First-principles data

r2SCAN predicts that V5P3 (space group P63/mcm) has a ħω of the lowest plasmon of 21.62 eV and a width of the energy range where the principal components of Re ε differ in sign of 0.00 eV.
r2SCAN predicts that AmOCl (space group P4/nmm) has a ħω of the lowest plasmon of 13.80 eV and a width of the energy range where the principal components of Re ε differ in sign of 0.00 eV.
r2SCAN predicts that Hf4C2N (space group C2/m) has a ħω of the lowest plasmon of 17.11 eV and a width of the energy range where the principal components of Re ε differ in sign of 0.00 eV.
r2SCAN predicts that Sr2Ir3AuSn4 (space group P-4m2) has a ħω of the lowest plasmon of 12.63 eV and a width of the energy range where the principal components of Re ε differ in sign of 0.00 eV.
r2SCAN predicts that Co2Ni7 (space group P-31m) has a ħω of the lowest plasmon of 11.47 eV.
r2SCAN predicts that D019 La3Al has a ħω of the lowest plasmon of 10.81 eV.
r²SCAN+rVV10 predicts that LaSbS (space group P4/nmm) has a ħω of the lowest plasmon of 11.73 eV, a visible light transmittance of a 10 nm film of 49 % and a width of the energy range where the principal components of Re ε differ in sign of 0.73 eV.
r2SCAN predicts that Sc2Ir5P2 (space group P4/mmm) has a ħω of the lowest plasmon of 23.88 eV and a width of the energy range where the principal components of Re ε differ in sign of 0.00 eV.
r2SCAN predicts that AuCu3-type USn3 has a ħω of the lowest plasmon of 14.07 eV.
r2SCAN gives Mn6Ni16As7 (space group Fm-3m) a ħω of the lowest plasmon of 19.38 eV.
r2SCAN gives Mg3Pd (space group P63cm) a ħω of the lowest plasmon of 11.19 eV.
r2SCAN predicts that Rh2B (space group Pnma) has a ħω of the lowest plasmon of 14.66 eV.